Crystal	Space group	System	Theory	Remark	Result
NBrCl	P-1	+0.8% biaxial strain in the (100) plane	rVV10	-	energy relative to the unstrained cell 0.162 meV/atom; mean in-plane stress, positive in tension 0.119 GPa
beta-BeO	-	ε_biax = -2% in the (110) plane	r2SCAN+rVV10	-	energy relative to the unstrained cell 10.02 meV/atom; mean in-plane stress, positive in tension -10.67 GPa
Ge₅Si	I-4m2	ε_biax = +0.8% in the (001) plane	Tersoff (force field)	-	energy relative to the unstrained cell 1.327 meV/atom; mean in-plane stress, positive in tension 1.208 GPa
ReB2-type RuB₂	P6₃/mmc	[0001] axis strained uniaxially by +2%	DFT (LDA)	doubtful	energy relative to the unstrained cell 8.235 meV/atom
Sr2HfO4	Pbam	+1.5% biaxial strain in the (001) plane	PET-OMat-S (machine-learned potential)	-	energy relative to the unstrained cell 4.866 meV/atom; mean in-plane stress, positive in tension 3.353 GPa
MgO2	Pa-3	-1.5% biaxial strain in the (001) plane, other dimensions held	optB88-vdW	-	energy relative to the unstrained cell 3.881 meV/atom; mean in-plane stress, positive in tension -5.106 GPa
MgCN₂	R-3m	ε_biax = -1% in the (11-20) plane	optB86b-vdW	-	energy relative to the unstrained cell 2.175 meV/atom; mean in-plane stress, positive in tension -3.039 GPa
ordered CdS₀.₂₅Se₀.₇₅	R3m	ε_biax = +2% in the (0001) plane	PET-OMat-S (machine-learned potential)	-	energy relative to the unstrained cell 5.896 meV/atom; mean in-plane stress, positive in tension 1.591 GPa
Ga₃AlMg₂O₈	R-3m	sheared by +3% between the [11-20] and [1-100] axes	MS1	-	energy relative to the unstrained cell 3.235 meV/atom; shear stress 3.212 GPa
Cd3ZnO4	Pm	+5.4% shear strain between [001] and [010]	DFT-PBEsol	-	energy relative to the unstrained cell 2.523 meV/atom; shear stress 1.019 GPa
ordered MgSe₀.₅Te₀.₅	R3m	ε_biax = -1.2% in the (0001) plane	DFT-r2SCAN	-	energy relative to the unstrained cell 2.180 meV/atom; mean in-plane stress, positive in tension -0.976 GPa
ZnO	P6₃mc	ε_biax = +0.5% in the (11-20) plane	Tersoff (force field)	-	energy relative to the unstrained cell 0.421 meV/atom; mean in-plane stress, positive in tension 1.161 GPa
RaRbF₆	Pm-3	[001] axis strained uniaxially by +1%	PET-MAD-S 1.6 (machine-learned potential)	-	energy relative to the unstrained cell -2.126 meV/atom; uniaxial stress, positive in tension -1.510 GPa
ZrS2	P63mc	-1.5% biaxial strain in the (0001) plane	BEEF-vdW	-	energy relative to the unstrained cell 5.273 meV/atom; mean in-plane stress, positive in tension -2.241 GPa
zinc-blende CdS	F-43m	ε_biax = +2% in the (111) plane	DFT-PBEsol	-	energy relative to the unstrained cell 5.594 meV/atom; mean in-plane stress, positive in tension 1.971 GPa
AlSb	F-43m	+2.4% biaxial strain in the (110) plane	DFT-PBEsol	-	energy relative to the unstrained cell 11.07 meV/atom; mean in-plane stress, positive in tension 2.495 GPa
L12 FeNi₃	Pm-3m	ε_biax = +1.2% in the (001) plane	EAM (force field)	-	energy relative to the unstrained cell 1.403 meV/atom; mean in-plane stress, positive in tension 1.608 GPa
PtHf₂S₆	P-3m1	[11-20] axis strained uniaxially by +2%	r2SCAN+D3(BJ)	-	energy relative to the unstrained cell 3.957 meV/atom; uniaxial stress, positive in tension 2.982 GPa
LaIBr2	Cmc21	-1% uniaxial strain along [100]	CHGNet 0.3.0+D3(BJ) (machine-learned potential)	doubtful: it relaxed to a cell whose proportions differ from the given one's by over 8%	energy relative to the unstrained cell 0.212 meV/atom; uniaxial stress, positive in tension -0.207 GPa
ZnBeTe₂	P-4m2	[001] axis strained uniaxially by -0.75%	DFT-PBEsol	-	energy relative to the unstrained cell 0.297 meV/atom; uniaxial stress, positive in tension -0.431 GPa
CuNi₂Ru	P-6m2	+1% biaxial strain in (11-20), no Poisson relaxation	PET-OMat-S (machine-learned potential)	-	energy relative to the unstrained cell 3.112 meV/atom; mean in-plane stress, positive in tension 4.103 GPa
L12 Pd₃Ti	Pm-3m	ε_biax = -1.5% in the (111) plane	SevenNet-l3i5 (machine-learned potential)	-	energy relative to the unstrained cell 6.182 meV/atom; mean in-plane stress, positive in tension -4.534 GPa
ordered MgS₀.₂Se₀.₈	I4/mmm	ε_biax = +1.5% in the (001) plane	DFT-r2SCAN	-	energy relative to the unstrained cell 3.796 meV/atom; mean in-plane stress, positive in tension 1.959 GPa
Al₃NAs₂	I-4m2	ε_biax = +1.5% in the (001) plane	PET-MAD-S 1.6+D3(BJ) (machine-learned potential)	-	energy relative to the unstrained cell 3.543 meV/atom; mean in-plane stress, positive in tension 2.116 GPa
B₂NP	P3m1	+3% biaxial strain in (10-10), no Poisson relaxation	DFT-PBEsol	-	energy relative to the unstrained cell 27.94 meV/atom; mean in-plane stress, positive in tension 16.24 GPa
Al₂InN₃	Imm2	ε_biax = +0.5% in the (010) plane	GAM	-	energy relative to the unstrained cell 0.561 meV/atom; mean in-plane stress, positive in tension 1.708 GPa
Zn₄BeS₅	I-4m2	ε_biax = -1.2% in the (001) plane	DFT-r2SCAN	-	energy relative to the unstrained cell 1.822 meV/atom; mean in-plane stress, positive in tension -1.334 GPa
cubic TiS2	Fd-3m	+6.75% shear strain between [110] and [001]	GFN1-xTB (tight binding)	-	energy relative to the unstrained cell 6.769 meV/atom; shear stress 1.695 GPa
ordered CaS₀.₅Se₀.₅	P4/mmm	ε_biax = -1.5% in the (001) plane	DFT-r2SCAN	-	energy relative to the unstrained cell 5.372 meV/atom; mean in-plane stress, positive in tension -2.313 GPa
ZnTe	P6₄22	[0001] axis strained uniaxially by +0.75%	WC	-	energy relative to the unstrained cell 0.293 meV/atom; uniaxial stress, positive in tension 0.513 GPa
ThTeF₂	Pmmn	[001] axis strained uniaxially by -1.6%	PET-OMat-S (machine-learned potential)	-	energy relative to the unstrained cell 1.055 meV/atom; uniaxial stress, positive in tension -1.091 GPa
Al₃GaN₃P	Cm	ε_biax = -3% in the (010) plane	DFT (LDA)	-	energy relative to the unstrained cell 19.96 meV/atom; mean in-plane stress, positive in tension -8.729 GPa